Simulation summary

PdS2 (palladium disulfide) [Pbca, #61] by vdW-DF-cx => density of states N(E) averaged over approximately EF ± 0.4 eV 0.210 states/eV per atom
Fe3Li4MoP4 [Amm2, #38], (100) biaxial strain, ε = -2% by DFT-LDA => density of states N(E) averaged over approximately EF ± 0.4 eV 0.599 states/eV per atom, spin polarization near the Fermi level -23.47 %, largest local magnetic moment (spin contribution) 0.934 μ_B
HfV3O8 [Immm] by DFT (PBE) => density of states N(E) averaged over approximately EF ± 0.4 eV 0.482 states/eV per atom, spin polarization near the Fermi level 95.08 %, largest local magnetic moment (spin contribution) 0.854 μ_B
HfMoO8Ti2 [P2, #3] by DFT (PBE) => density of states N(E) averaged over approximately EF ± 0.4 eV 0.315 states/eV per atom, largest local magnetic moment (spin contribution) 0.841 μ_B
NbO2 (niobium(IV) oxide) [C2/m, #12] by r2SCAN meta-GGA (remark: doubtful: the average over energy may be far from the value at the Fermi level itself, and can even change the other way) => density of states N(E) averaged over approximately EF ± 0.4 eV 0.283 states/eV per atom
Ag3Cu3Sn2 [Pm, #6] by DFT (PBEsol) => density of states N(E) averaged over approximately EF ± 0.4 eV 0.263 states/eV per atom
Al2B3GaN6 [P3m1, #156] by rev-vdW-DF2 => density of states N(E) averaged over approximately EF ± 0.4 eV 0.046 states/eV per atom
AlHfN3Ti3 [P-6m2, #187], uniaxial strain ∥ [11-20]: +2%, transverse dimensions constant by rSCAN => density of states N(E) averaged over approximately EF ± 0.4 eV 0.290 states/eV per atom